We ran PBE0-D3(BJ) on the gas-phase reaction SiCl3(NHEt) → SiHCl3 + HN=CHMe and found that its magnitude of the transition state's imaginary frequency is 595 cm-1, its C-H distance in the transition state (breaking bond) is 1.878 Å, its Si-N distance in the transition state (breaking bond) is 1.819 Å and its Si-H distance in the transition state (forming bond) is 1.607 Å. When initially bare (110)-oriented rutile TiO<sub>2</sub> after replacement of 3.5 × 10¹⁴ O atoms/cm² with 2 F per atom removed (1.15 nm² cell) is calculated with HSE06//r2SCAN+rVV10 (remark: sensitive to the slab's thickness), the highest occupied level of the slab's upper half (relative to vacuum) is -9.43 eV and the lowest unoccupied level of the slab's upper half (relative to vacuum) is -5.85 eV. When LaFe<sub>4</sub>P<sub>12</sub> in Im-3 (r2SCAN structure) is calculated with PBEsol, the ballistic conductance per area (across the (001) plane) is 0.197 ×10¹⁵ S/m², the ballistic conductance per area (across the (110) plane) is 0.207 ×10¹⁵ S/m² and the ballistic conductance per area (across the (111) plane) is 0.215 ×10¹⁵ S/m². We ran HISS + transition-state theory with a kT/h prefactor on a normal Si-Si bond near the interface between SiO<sub>2</sub> and Si<sub>0.75</sub>Ge<sub>0.25</sub>(001) strained to the Si lattice constant (1.6 Å into the Si0.75Ge0.25 from interface 1, total charge 0, reaction: Si-Si + HF → Si-F + H-Si) (remark: one path at one site in one model; not checked against measurements) and found that its log10 of the zero-point-corrected forward rate per second (at 125 °C) is -14.0 and its log10 of the zero-point-corrected forward rate per second (at 400 °C) is -2.8. We ran r2SCAN+rVV10 on the H<sub>2</sub> adsorption complex on clean Co(0001) (coverage 1.19 per nm², intact) (remark: partly dissociated, with a bond stretched by over 18%; at best metastable, as a reacted form is lower in r2SCAN+rVV10) and found that its net Bader charge on the adsorbate is -0.08 e, its work function change on adsorption is -0.30 eV and its magnitude of the adsorbate's Hirshfeld spin moment is 0.04 μB. When gaseous La(OH)2 (name: dihydroxolanthanum) is calculated with B2GP-PLYP-D3(BJ)//ωB97X-D3(BJ) (remark: not checked against measurements), the vertical ionization energy is 5.12 eV, the adiabatic ionization energy is 5.00 eV, the vertical electron affinity is 0.58 eV, the adiabatic electron affinity is 0.58 eV and the anion vertical detachment energy is 0.63 eV. We ran harmonic transition-state theory on r2SCAN+rVV10//rev-vdW-DF2 on CH<sub>3</sub>* dissociation to CH<sub>2</sub>* + H* at the (0001) surface of ruthenium (remark: the same calculation in rev-vdW-DF2 missed its lab check on barriers) and found that its log10 of the forward rate constant in s⁻¹ (200 °C) is 9.4, its log10 of the forward rate constant in s⁻¹ (300 °C) is 10.0, its log10 of the forward rate constant in s⁻¹ (400 °C) is 10.5 and its log10 of the backward rate constant in s⁻¹ (300 °C, per site at unit coverages) is 7.0. When the surface reaction MoOBr<sub>4</sub>(a) → MoBr<sub>4</sub>(a) + O(a) on the Si termination of hexagonal MoSi<sub>2</sub>(10-11) is calculated with harmonic transition-state theory on optB88-vdW//rev-vdW-DF2 (remark: the same calculation in rev-vdW-DF2 missed its lab check on barriers; only an estimate, as no saddle converged; further bonds break past the saddle), the log10 of the reaction probability per collision from the gas (300 °C) is 0.0. When the reaction O-Hf(NEtMe)3* + O3 → O-Hf(NEtMe)2(NMeCHMe-OOOH)* (oxidant's insertion; following O-H* + Hf(NEtMe)4 → O-Hf(NEtMe)3* + HNEtMe; the grafted Hf is bonded to two O of the surface) on hydroxylated monoclinic HfO<sub>2</sub>(-111) with 2.3×10¹⁴ cm⁻² terminal and 2.3×10¹⁴ cm⁻² bridging OH groups (1.31 nm² cell) is calculated with r2SCAN+rVV10 (remark: not checked against measurements; an electron probably moves on adsorption; its electronic state is in doubt; other bonds change too; the surface has already gained unpaired spins), the adsorption energy before reaction (negative if bound) is -1.76 eV. When surface-bound NH<sub>3</sub> on the (111) facet of iridium (1.03 nm² cell) is calculated with r2SCAN+rVV10//rev-vdW-DF2 (remark: at best metastable in rev-vdW-DF2), the mean adsorption energy per adsorbate (negative if bound) (6.8 per nm²) is -0.82 eV. When Al in place of Hf paired with a vacancy of O at the 180° domain wall on (010) in polar orthorhombic (Pca21) Hf0.5Zr0.5O2 (with the tetragonal pattern kept and the polar layers in register, cations ordered in planes that alternate along c, charge +1, defect at (0, 0, 0) and (0.25, -0.25, 0.25) of the non-polar parent's cell, 3-fold O site, one defect per 53 Å² of wall, wall moving with oxygen staying in its cation tetrahedron) is calculated with r2SCAN+rVV10 (remark: not checked against measurements; the defect partly reverses its neighbours; the wall slides freely from some places; only estimated from the clean wall's barrier; uncorrected for its images' field, which can attract the wall), the highest overall climb for the wall to pass the defect (easier direction) is 0.468 eV and the highest overall climb for the wall to pass the defect (harder direction) is 1.116 eV. We ran r2SCAN on the complex formed by a hafnium atom occupying an indium lattice site and a hafnium atom occupying an indium lattice site (Hf<sub>In</sub>–Hf<sub>In</sub>) in InGaZnO<sub>4</sub> in P2/m (Ga and Zn ordered in rows, charge +2, on the In site with 6 O at 2.17 to 2.23 Å) (remark: such values missed their lab check, which had only other elements) and found that its initial-state Zn 2p binding-energy shift from the perfect crystal (mean over 2 atoms 3.1 Å from the defect's centre) is 0.61 eV and its initial-state Ga 2p binding-energy shift from the perfect crystal (mean over 2 atoms 6.0 Å from the defect's centre) is 0.71 eV. We ran transition-state theory on r2SCAN+rVV10 on tetrakis(dimethylamido)hafnium adsorbed on a full inhibitor layer of HCOOH (bound by HCOOH + OH* → CHO2* + H2O; 4.1 per nm²), less one molecule per cell, on amorphous SiO2 with 4.1 OH per nm² (1.45 nm² cell) (remark: not checked against measurements; one patch of a glass that a learned potential made; the slab has a lower form; with estimated vibrations) and found that its Arrhenius activation energy of molecular desorption (250 °C) is 0.99 eV, its log10 of the prefactor of molecular desorption in s⁻¹ (250 °C) is 22.3, its log10 of the rate constant of molecular desorption in s⁻¹ (150 °C) is 10.4 and its log10 of the rate constant of molecular desorption in s⁻¹ (250 °C) is 12.7. When the aqueous cleavage of the Ge-Si bond of GeHF2-SiH3 (a cluster model of SiGe) by OH⁻ (3 further explicit waters, etchant at 1 mol/L, associative path) is calculated with r2SCAN-D4/SMD//B3LYP-D4 (remark: this method missed its lab check; no saddle was found, so a constrained structure stands in for it; in ωB97M-V/SMD it lies below a neighboring minimum, so is no barrier from that side), the Gibbs energy of the first transition state relative to the separated reactants (Ge-O forms, 25 °C) is 28.8 kJ/mol. When gaseous TiH4 (name: titanium tetrahydride) is calculated with B2GP-PLYP-D3(BJ)//ωB97X-D3(BJ) (remark: not checked against measurements; an electronic state is unsure), the adiabatic ionization energy (the cation is rearranged) is 7.34 eV. When an O atom (neighbours Ga at 1.81 Å (which has 3 O), Ga at 2.04 Å (5 O), In at 2.19 Å (5 O); 2.83 Å from the defect) at an O vacancy (charge +1; the missing O was bonded to 4 Ga; nearest metals Ga at 1.9 Å, Ga at 2.3 Å, Ga at 2.3 Å, Ga at 2.4 Å and Ga at 3.2 Å) in amorphous oxide of In and Ga in the atomic ratio 1:2 is calculated with r2SCAN (remark: a learned potential made the glass; this form is never the stable one in HSE06), the net s spin on the atom (in its PAW sphere) is 0.003 electrons and the net p spin on the atom (in its PAW sphere) is 0.070 electrons. We ran transition-state theory on HSE06-D3(BJ)//r2SCAN+rVV10 on the reaction SiH2Cl2(g) → SiHCl2* + H* (dissociative adsorption; SiHCl2 goes to the C atom and H to the Si atom) at an atom of a step's edge and the lower terrace's nearest (bare C and bare Si) on otherwise H-terminated 4H-SiC(0001) with bilayer steps (2.62 nm² cell) (remark: r2SCAN+rVV10 missed its lab check on barriers; a barrierless path may exist; a lower path may exist) and found that its log10 of the rate of crossing the barrier in s⁻¹ (from the gas at 1 Torr, per free site, 1100 °C) is 3.5, its log10 of the rate of crossing the barrier in s⁻¹ (from the gas at 1 Torr, per free site, 1350 °C) is 3.2 and its log10 of the rate of crossing the barrier in s⁻¹ (from the gas at 1 Torr, per free site, 1600 °C) is 3.1. When t-HfO<sub>2</sub> (space group P42/nmc) with 12.5% V on the cation sublattice and 3.12% compensating cation vacancies per cation site (stress-free, one quasi-random Hf27V4O64 cell) is calculated with PBEsol (remark: not checked against measurements; the tetragonal cell is distorted, and is tetragonal only on average), the calculated band gap (counting any defect levels) is 2.04 eV. When the aqueous conversion of [Fe(C3H2O4)2(H2O)2]⁻ (octahedral, sextet, ligand bound by 4 carboxyl O) to [Fe(C3H2O4)2(H2O)3]⁻ (octahedral, sextet, ligand bound by 3 carboxyl O) (balanced by liquid water; ligand, in any protonation state: malonate) is calculated with r2SCAN-D4/SMD//B3LYP-D4 with no outer waters (remark: not checked against measurements), the standard Gibbs energy change at 25 °C is 30.7 kJ/mol. When the gas-phase reaction SnMe(OMe)3 → Sn(OMe)3 + Me is calculated with CCSD(T)//PBE0-D3(BJ), the bond dissociation enthalpy at 298 K is 290.9 kJ/mol. We ran a collision-limit estimate on CCSD(T)//PBE0-D3(BJ) on the gas-phase reaction SiCl2(NHMe2) → SiCl2 + HNMe2 (remark: not checked against measurements) and found that its log10 of an upper bound on the high-pressure rate constant in s⁻¹ (200 °C) is 5.8, its log10 of an upper bound on the high-pressure rate constant in s⁻¹ (300 °C) is 8.0 and its log10 of an upper bound on the high-pressure rate constant in s⁻¹ (400 °C) is 9.6. When SiH<sub>3</sub>Cl on bare NiSi(010), Miller indices referred to the Pnma cell with b as the short axis (coverage 0.89 per nm², reacted: split into SiH3 (on Ni and Si) and Cl (on Si), 1 Si-Cl bond opened) is calculated with vdW-DF2 (remark: not checked against measurements; the thin slab distorts; the surface is metastable, as it has a lower form; other products may be lower), the reactive adsorption energy from the gas (negative if exothermic) is -0.62 eV. We ran B2GP-PLYP-D3(BJ)//ωB97X-D3(BJ) on electron-impact cracking of RuCl₂Br gas to RuCl₂⁺ + Br + 2e⁻ (remark: not checked against measurements) and found that its thermochemical threshold energy at 0 K is 11.65 eV. When the surface formed by adsorbing HBr on bare MgO(100) at an areal density of 11.4 nm⁻² (1.41 nm² cell) is calculated with r2SCAN+rVV10 (remark: a rebuilt layer, which a real surface needn't reach), the mean Bader charge (added H bonded to 1 O) is 0.60 e and the mean H-O bond length (added H bonded to 1 O) is 0.976 Å. When NF<sub>3</sub> adsorbate on a clean bixbyite In<sub>2</sub>O<sub>3</sub>(111) slab (coverage 0.56 per nm², intact) is calculated with RPBE-D3//r2SCAN+rVV10 (remark: not checked against measurements; at best metastable, as a reacted form is lower in r2SCAN+rVV10), the adsorption energy (negative if bound) is -0.15 eV. We ran ωB97X-D3(BJ) on the post-reaction complex for the gas-phase ligand metathesis NbCl<sub>5</sub> + Al(CH<sub>3</sub>)<sub>3</sub> → Nb(CH<sub>3</sub>)Cl<sub>4</sub> + Al(CH<sub>3</sub>)<sub>2</sub>Cl (singlet) and found that its entropy at 298 K and 1 bar relative to the separated reactants is -169.7 J/(mol K), its Cl-Al distance (additional bond between the two reactants) is 2.31 Å, its Cl-Al Mayer bond order (additional bond between the two reactants) is 0.57 and its total Hirshfeld charge on the first reactant's atoms is 0.08 e. When a 5-layer stack of BN in Ab Bc Cb Ba Ab stacking (sites lettered from the bottom, anions in capitals) is calculated with r2SCAN+rVV10 (remark: not checked against measurements), the valence band maximum relative to the vacuum above (at K) is -5.848 eV, the share of the valence band maximum on layer 1 from the bottom is 100 %, the share of the valence band maximum on layer 2 from the bottom is 0.00 %, the share of the valence band maximum on layer 3 from the bottom is 0.00 %, the share of the valence band maximum on layer 4 from the bottom is 0.00 % and the share of the valence band maximum on layer 5 from the bottom is 0.00 %. When the Si–N scission reaction between F⁻ and a water-solvated silicon nitride cluster (Si(OH)<sub>3</sub>-N(SiH<sub>3</sub>)<sub>2</sub>) (3 further explicit waters, etchant at 1 mol/L, associative path) is calculated with PBE0-D3(BJ)/SMD//B3LYP-D4 (remark: this method missed its lab check; the change with temperature is unreliable; ωB97M-V's Si-N barriers are far below those from measured etch rates), the log10 of the Eyring rate per bond in s⁻¹ (80 °C, 1 mol/L of etchant) is -0.9. We ran PBEsol on rescaled r2SCAN geometries on a free-standing 1.93 nm thick (001) film of Al<sub>3</sub>Ti in I4/mmm (D022 structure, 9 atomic layers, both faces Al-terminated) (remark: not checked against measurements) and found that its excess energy over the bulk crystal (0 K, surplus atoms referred to Al metal) is 0.137 eV/atom and its excess energy per nominal surface area (0 K, surplus atoms referred to Al metal) is 1.36 J/m². We ran r2SCAN + Boltzmann transport on 0.5 ML Rh/fcc Rh(110) with random lattice-site occupation (mean of 2 samples, 123 Å² surface cell) (remark: this method missed its lab check) and found that its diffuseness 1 - p of electron scattering (share of drift momentum lost, 0 if specular) is 0.824, its added resistivity times thickness per surface of a thick film (averaged over current directions) is 4.92 μΩ cm nm, its added resistivity times thickness per surface of a thick film (current along [1-10]) is 3.91 μΩ cm nm and its added resistivity times thickness per surface of a thick film (current along [001]) is 5.93 μΩ cm nm. When the gas-phase oxidative addition Ir(acac)(cod) + HCl → IrH(acac)(cod)Cl (acac: acetylacetonate, cod: 1,5-cyclooctadiene) is calculated with r2SCAN-D4//ωB97X-D3(BJ) (remark: the same calculation in ωB97M-V missed its lab check on activation energies), the activation enthalpy at 298 K (from separated reactants, singlet path) is 7.9 kJ/mol. When an O atom (bonded to 2 In and 1 Ga at 1.82 to 2.10 Å) in amorphous 2:3:1 indium-gallium-zinc oxide (defect-free, quenched sample 1) is calculated with LAK on r2SCAN geometries (remark: such values missed their lab check; a learned potential made the glass), the quadrupole coupling C_Q of ¹⁷O is 4.93 MHz.